perovskite-type SrZrO₃/BaZrO₃ superlattice with (001) interfaces, alternating 1 and 1 cation planes, zero stress / r2SCAN+rVV10 (remark: not checked against measurements) / formation energy relative to 0.5 perovskite SrZrO₃ + 0.5 perovskite BaZrO₃: 56.9 meV per formula unit